{"compound": "titanium arsenide", "space_group": "F-43m", "method": "PBE", "bulk modulus [GPa]": 74}
{"compound": "Li3Ag", "space_group": "Fm-3m", "method": "PET-MAD-S 1.6 (machine-learned potential)", "bulk modulus [GPa]": 26}
{"compound": "TiZrN2", "space_group": "P4/mmm", "method": "PET-OMat-S (machine-learned potential)", "bulk modulus [GPa]": 255}
{"compound": "rock-salt germanium monosulfide", "method": "PBE+SOC", "bulk modulus [GPa]": 65, "experiment": "GeS (alpha-SnS type, Pnma): bulk modulus = 40.7 GPa"}
{"compound": "BaSrHfTiO6", "space_group": "Pmmm", "method": "MACE-MPA-0+D3(BJ) (machine-learned potential)", "bulk modulus [GPa]": 172}
{"compound": "Ru", "space_group": "Fm-3m", "method": "r2SCAN", "bulk modulus [GPa]": 335, "experiment": "Ru (hcp, P63/mmc): bulk modulus = 320.8 GPa"}
{"compound": "BiScAlN3", "space_group": "P3m1", "method": "PET-MAD-S 1.6 (machine-learned potential)", "bulk modulus [GPa]": 172}
{"compound": "Hg2SnF6", "space_group": "P-31m", "method": "SevenNet-0 (machine-learned potential)", "bulk modulus [GPa]": 20}
{"compound": "ordered W0.75Mo0.25B2", "space_group": "P3m1", "method": "MACE-MPA-0 (machine-learned potential)", "bulk modulus [GPa]": 333}
{"compound": "GaTaCGe", "space_group": "P3m1", "method": "MACE-MPA-0 (machine-learned potential)", "bulk modulus [GPa]": 86}
{"compound": "Ni2AgCuSn4", "space_group": "P2/m", "method": "SevenNet-l3i5 (machine-learned potential)", "bulk modulus [GPa]": 76}
{"compound": "Mg4Hg2SeSTe4", "space_group": "C2", "method": "PET-OMat-S (machine-learned potential)", "bulk modulus [GPa]": 38}